Simulation summary

crystal	case	theory	remark	QCC C_Q for Zn-67 [MHz]	electric-field-gradient (EFG) asymmetry η
amorphous phase of InGaZnO4 (270 K/ps quench)	Zn atom (bonded to 4 O at 1.92 to 2.15 Å), quenched structure 5, no defects	r²SCAN	such values missed their lab check; a learned potential made the glass	13.6	0.70